Calculated properties

Task: estimate the PET-OMat-S (machine-learned potential) result for a free-standing 2D crystal of Zr₂SSe₂Te (space group Pm) (thickness 1 layer) (remark: doubtful: it includes the strain energy of another functional's geometry).
Answer: heat of formation -1.3 eV/atom

Q: What does PBEsol give for P-site C in Ga₂NP (space group R3m) (sublattice concentration 1/7)?
A: The substitution energy is 1.1 eV.